With DFT-r2SCAN, we obtain for a Ga atom (bonded to 4 O; 1.80 Å from the defect) at an O vacancy (charge +2; the missing O was bonded to 1 In, 1 Ga and 1 Zn; nearest metals Ga at 1.8 Å, Zn at 1.8 Å, In at 2.2 Å, Zn at 2.8 Å and Zn at 3.3 Å) in amorphous InGaZnO4 with a low mass density of 5.53 g cm⁻³ (remark: not checked against measurements; a learned potential made the glass; without the cell's charged background, about 0.2 eV higher per unit of positive charge; with the core hole its sign may differ) an initial-state Ga 1s core-level binding energy shift relative to the Ga average in the defect-free film of -0.59 eV and a Ga 1s BE shift (initial state only, same atom, defective minus pristine) of -0.14 eV.